Calculated properties

compound & space group & method & remark & result \\
\hline
KSi$_{3}$As$_{3}$ & Pbam & HSE06 & - & theoretical smallest direct band-gap energy E$_{g}$,dir 2.07 eV \\
GePN$_{3}$(10-2) surface & P2$_{1}$ & r2SCAN & may be polar & surface energy σ 1.76 J/m2 \\